Simulation summary

SrSnS3 (Pnma) was studied in DFT (r2SCAN), where its rms displacement along one axis at 0 K (Sr) equals 0.046 Å, its rms displacement along one axis at 0 K (Sn) equals 0.037 Å and its rms displacement along one axis at 0 K (S) equals 0.052 Å. Within HSE06 + SOC, holes in CuAu-ordered copper aluminum sulfide is found to have a highest power factor over relaxation time (300 K) of 10 ×10¹⁰ W/(m K² s), a highest power factor over relaxation time (600 K) of 39 ×10¹⁰ W/(m K² s) and a highest power factor over relaxation time (900 K) of 67 ×10¹⁰ W/(m K² s). Mo<sub>2</sub>InCuO<sub>8</sub> (C2/c) was studied in DFT (r2SCAN), where its vibrational free energy (50 K) equals 68 meV/atom, its vibrational free energy (100 K) equals 66 meV/atom, its vibrational free energy (200 K) equals 57 meV/atom, its vibrational free energy (298 K) equals 40 meV/atom, its vibrational free energy (600 K) equals -47 meV/atom and its vibrational free energy (1000 K) equals -217 meV/atom. Within HSE06 + SOC, holes in BaAl(BO<sub>3</sub>)F<sub>2</sub> (BABF) (P6<sub>3</sub>/m) (remark: The holes are so heavy that they may hop rather than move in bands, which the calculation assumes) is found to have a highest power factor over relaxation time (300 K) of 22 ×10¹⁰ W/(m K² s), a highest power factor over relaxation time (600 K) of 25 ×10¹⁰ W/(m K² s) and a highest power factor over relaxation time (900 K) of 24 ×10¹⁰ W/(m K² s). Bi<sub>2</sub>GdO<sub>4</sub>Br (P4/mmm) was studied in DFT (r2SCAN), where its mean phonon frequency (Gd) equals 130 cm-1, its mean phonon frequency (Bi) equals 112 cm-1, its mean phonon frequency (O) equals 385 cm-1 and its mean phonon frequency (Br) equals 83 cm-1. Within DFT (r2SCAN), V<sub>2</sub>C (divanadium carbide) (Pbcn) is found to have a highest phonon energy of 92 meV. ordered Ba<sub>3.5</sub>Ca<sub>0.5</sub>IrO<sub>6</sub> (R32) was studied in DFT (r2SCAN), where its magnetic moment equals 0.09 μB/atom. Within r²SCAN + SOC, Ba<sub>2</sub>PCl (R-3m) (remark: The undoped crystal's own electrons and holes change the coefficient by 10 μV/K or more up to 10¹⁸ per cm³ at 900 K, and the second set's often at heavier doping and lower temperature too. Those values hang on the gap, and on giving electrons and holes the same relaxation time. r2SCAN usually makes a gap too narrow. HSE06 gives these bands a gap of 1.81 eV) is found to have a undoped Seebeck coefficient (a, 900 K) of -704 μV/K and a undoped Seebeck coefficient (c, 900 K) of -799 μV/K. Within HSE06 + SOC, BiCa<sub>4</sub>SbO (I4mm) is found to have a undoped conductivity over relaxation time (600 K) of 7.2e-05 ×10¹⁸ per Ω m s and a undoped conductivity over relaxation time (900 K) of 0.0046 ×10¹⁸ per Ω m s. antiperovskite tetramanganese nitride (at T = 300 K) was studied in DFT (r2SCAN) (remark: metallic, and in good metals electrons carry most of the heat; the lattice part leaves out scattering by electrons, so may be too high), where its lattice thermal conductivity equals 20 W/(m K), its isotopically pure lattice thermal conductivity equals 20 W/(m K), its lattice thermal conductivity in 100 nm grains equals 14 W/(m K), its lattice thermal diffusivity equals 7.2 mm²/s, its isochoric heat capacity equals 2.83 MJ/(m³ K) and its heat capacity weighted anharmonic linewidth percent of frequency equals 0.40. Within DFT (r2SCAN), Ag2GaBO4 (I-4) is found to have a formation energy of -1.48 eV/atom. Within r²SCAN+U, La2CoInO6 (P21/c) (at 300 K) is found to have a frequency below which heat is carried in 100 nm grains (50%) of 68 cm-1 and a frequency below which heat is carried in 100 nm grains (90%) of 238 cm-1.